Simulation summary

When the rhombohedral KClF6 (11-20) surface (R-3) (7.5-Å-thick slab) is calculated with PBEsol, the ionization potential (IP) is 8.34 eV.

We ran PBEsol+DMFT on the tetragonal Fe2ZnAl (100) surface (I-4m2) (5.4-Å-thick slab) and found that its largest persistent d-electron local moment in the paramagnet is 2.364 μ_B and its highest instantaneous on-site magnetic moment of the d electrons is 2.603 μ_B.

In the lab, MnPt3 (Pm-3m) shows an ordered moment of 3.6 μB (for Mn). When L12 MnPt3 is calculated with HSE12s, the mean density of states in a window of roughly ±0.4 eV centred on E_F is 0.437 states/eV per atom, the spin polarization near the Fermi level is 7.79 % and the maximum local spin moment is 4.419 μ_B.

When the (010) surface of Ga4AlAsSb4 (Cm) (8.5 Å film) is calculated with HSE06, the CBM depth below vacuum is 3.78 eV.

We ran PBEsol on the orthorhombic RuIn3 (100) surface (Pnma) (7.3-Å-thick slab) and found that its mean density of states in a window of roughly ±0.2 eV centred on E_F is 0.536 states/eV per atom.

When the (110) surface of Cu2HfSe3 (C2/m) (11.2 Å film) is calculated with PBEsol, the E_surf is 0.60 J m-2.

When a neutral As vacancy (next to 3 Ga and 1 In) in InGa3N2As2 (P3m1) (32-atom cell) is calculated with r2SCAN (remark: doubtful), the net spin magnetisation per cell is 0.222 μ_B and the maximum local spin moment is 0.023 μ_B.

We ran LDA on a cadmium dopant on a magnesium site (site 2 of 5) in tetragonal Mg14InSn (P4/mmm) (on 1 of 28 sublattice sites) and found that its mean density of states in a window of roughly ±0.4 eV centred on E_F is 0.403 states/eV per atom.

When a neutral missing aluminum atom in rhombohedral Zr2V3Al (R-3m) (supercell of 24 atoms) is calculated with r2SCAN, the mean density of states in a window of roughly ±0.4 eV centred on E_F is 1.555 states/eV per atom.

We ran PET-MAD-S 1.6 (machine-learned potential) on the (110) surface of BaSrMgAs2 (Cmc21) (13.1 Å film) and found that its E_surf is 0.91 J m-2.

When neutral interstitial lithium in monoclinic Cr2MnZnF8 (C2/m) (supercell of 24 atoms) is calculated with r2SCAN (remark: not the ground state), the computed energy of the lowest unoccupied state relative to the highest occupied state is 0.265 eV.

We ran LDA on orthorhombic CaRhZn (Pnma) and found that its mean density of states in a window of roughly ±0.4 eV centred on E_F is 0.435 states/eV per atom.